rev-vdW-DF2 on r2SCAN+rVV10 geometries predicts that one Mn atom on free-standing monolayer h-BN with a single B vacancy, at 4% biaxial tension (remark: not checked against measurements; leaving the opening costs more) has an Eb for penetration through the sheet, from the landing site of 0.24 eV.
HSE06 on r2SCAN geometries gives an O atom (bonded to 2 In and 2 Zn; 3.37 Å from the defect) at an O vacancy (charge +2; the missing O was bonded to 1 In and 2 Zn; nearest metals Zn at 2.0 Å, In at 2.1 Å, Zn at 2.4 Å, Zn at 3.4 Å and Zn at 3.4 Å) in In-Zn-O in the amorphous phase (In:Zn at. ratio 1:1) (remark: such values missed their lab check; a learned potential made the glass; includes a lasting rearrangement of the glass) an electric quadrupole coupling constant C_Q of the O-17 nucleus of -2.47 MHz.
LAK on r2SCAN geometries predicts that an O atom (bonded to 3 In and 1 Ga; 3.69 Å from the defect) at interstitial H (charge -1; as H on metal; nearest metals Ga at 1.6 Å, In at 2.0 Å, In at 3.3 Å, Ga at 3.4 Å and Ga at 3.5 Å) in In-Ga-O in the amorphous phase (In:Ga at. ratio 1:5) (remark: such values missed their lab check; a learned potential made the glass; usually not the lowest form at this charge) has an electric quadrupole coupling constant C_Q of the O-17 nucleus of 2.74 MHz.
r²SCAN predicts that Pca2₁ Hf₀.₅Zr₀.₅O₂ with Al on 6.25% and P on 6.25% of the cation sites (stress-free, one Hf₁₄Zr₁₄Al₂P₂O₆₄ SQS, monodomain, 1 = long axis, 3 = polarization direction with fluorite as the nonpolar reference) (remark: not checked against measurements) has a C11 of 251 GPa, a C22 of 308 GPa, a C33 of 328 GPa, a C23 of 119 GPa, a C13 of 84 GPa and a C12 of 86 GPa.
r²SCAN predicts that Cl substituting for Si at the coincidence interface of Si-terminated CoSi2(111) with Ru(0001) (one solute atom per 0.86 nm², matched at 7:13 surface cells, rotated by 5.2°, Ru strained by 2% and 2%) (remark: not checked against measurements; an idealized interface, with no sites tried inside the Ru) has a minimum segregation energy over all sites, relative to a substitutional site in bulk CoSi₂ (negative if bound) of -0.43 eV.
PBEsol ΔSCF on r2SCAN+rVV10 geometries predicts that a Cl atom (bonded to Al; accepting an H bond from O; Cl-Al 2.15 Å; one of 2 alike) of intact adsorbed Al2Cl6 on hydroxylated α-Al2O3(0001), with 15.3 bridging OH per nm² (coverage 0.73 per nm²) (remark: its lab check passed, but had no case like this; partly dissociated, with a bond stretched by over 18%) has a binding energy Eb of the chlorine 2p3/2 level with respect to the vacuum level of the surface without adsorbates (calibrated to one measured line) of 202.79 eV.
r2SCAN+rVV10 gives the reaction H2O(g) → O(surface) + H2(g) on O/H-Ge(111) (one H atop every surface Ge, 1.6 O per nm²) (1.25 nm^2 surface supercell) (remark: this method missed its lab check on metals) a mean ΔE_rxn from zero up to this coverage of -0.07 eV.
RPBE on r2SCAN geometries predicts that substitutional molybdenum (Mo_Au) in Au (gold) (space group Fm3̄m) (remark: not checked against measurements) has a dissolution energy of Mo, referenced to bulk Mo of 1.40 eV.
r2SCAN+rVV10 gives a gain peak (mostly the O-H stretch of hydrogen-bonded OH bonded to Si) in the infrared difference spectrum (after less before, reacting groups only, field normal to the surface, 20 cm-1 line width) of the step Zn-O-H* + Hf(NMe2)4 → Zn-O-Hf(NMe2)3* + HNMe2 (earlier: ZnMe2 binds at O-H and loses Me as CH4, then H2O replaces the grafted group's Me with OH, releasing CH4) on α-cristobalite SiO2(101) with 4.9 single silanols per nm² (1.6 nm² cell) (remark: such values missed their lab check in r2SCAN+rVV10; the product may have lower forms) a harmonic frequency ω of 2831 cm^-1.
rev-vdW-DF2 gives a bilayer of α-In2Se3-type Al2Se3 (fourfold side down) in AbBcA BcCaB stacking (atomic planes listed from the bottom, A/B/C for anions and a/b/c for cations) (remark: not checked against measurements; rough, as the gap is nearly or fully closed) a calculated bandgap of 0.1 eV.
r²SCAN gives an O atom (of a hydroxyl; neighbours Zn at 1.93 Å (which has 6 O), Zn at 2.02 Å (5 O); H at 0.967 Å; 0.97 Å from the defect) at interstitial H (charge -1; as a hydroxyl; nearest metals Zn at 2.3 Å, Zn at 2.4 Å, Zn at 2.6 Å, Ga at 2.8 Å and Ga at 3.5 Å) in amorphous In-Ga-Zn oxide (In:Ga:Zn = 1:2:1) (remark: not checked against measurements; a learned potential made the glass; metals trap two of the electrons, and in HSE06 such forms are almost never as stable as charge +1; includes a lasting rearrangement of the glass; without the cell's charged background, about 0.2 eV higher per unit of positive charge; with the core hole its sign may differ) an initial-state oxygen 1s core-electron binding energy minus its mean value in the film without defects of 0.05 eV and a defect-induced initial-state shift in the O 1s binding energy of the same atom of -0.53 eV.
DD-RSH-CAM predicts that carbon on the selenium site (C_Se) in α-arsenic(III) selenide (Wyckoff position 4e, coordinated by 2 As at 2.41 Å on average) has a closest carbon–selenium distance, charge state +2 of 1.95 Å and a magnitude of the C displacement from its lattice site for defect charge +2 of 1.89 Å.
r2SCAN+rVV10 predicts that the band of the rock of CH2 bonded to C and three Mo (one mode per cell) at the reacting site before the step Et* + H* → C2H6 (earlier: C2H6 dissociates at a bond to H) on bare Mo(110) (1.1 nm² cell) (remark: not checked against measurements) has an absolute IR intensity A per cell (E-field perpendicular to the surface) of 0.0 km/mol.
r²SCAN predicts that an O atom (bonded to 1 In and 3 Zn; 1.98 Å from the defect) at an O vacancy (charge +2; the missing O was bonded to 2 In and 2 Zn; nearest metals Zn at 2.1 Å, Zn at 2.5 Å, In at 2.5 Å, Zn at 2.9 Å and In at 2.9 Å) in In-Zn-O in the amorphous phase (In:Zn at. ratio 1:3) (remark: not checked against measurements; a learned potential made the glass; includes a lasting rearrangement of the glass; without the cell's charged background, about 0.2 eV higher per unit of positive charge; with the core hole its sign may differ) has an initial-state oxygen 1s core-electron binding energy minus its mean value in the film without defects of 0.14 eV and a defect-induced initial-state shift in the O 1s binding energy of the same atom of 0.28 eV.
LC-ωPBE-D3(BJ)/SMD//B3LYP-D4 predicts that H₃O⁺-assisted cleavage of the Al–N bond by HF in water for the AlCl₂(H₂O)-NHAl(OH)₂(H₂O) cluster model of AlN (3 extra explicit H2O, [preassociated etchant] = 1 M, via initial coordination of the entering group to the metal) (remark: this method missed its lab check; the change with temperature is unreliable; the metal has fewer neighbors than in many solids, so may react far more easily than its film; the metal may hold too few waters; ωB97M-V's barriers on metals are below measured ones; forms with a further bridge, which can be much lower, were left out) has a log10(k_Eyring/s⁻¹) per bond at 80 °C with 1 mol/L pre-associated etchant of 3.8.
HSE predicts that Ge on Al's site next to S on N's site in wurtzite AlN (space group P63mc) (charge -1, spin 1/2, about Cs symmetry, nucleus: S with 3 Al at 2.18 to 2.20 Å and 1 Ge at 2.52 Å, part of the defect, 2.52 Å from the atom with the most spin) (remark: the isotropic part lacks core polarization) has an A_iso(³³S) of 88.8 MHz and a ³³S anisotropic hf interaction constant b (A_parallel = a_iso + 2b) of 5.76 MHz.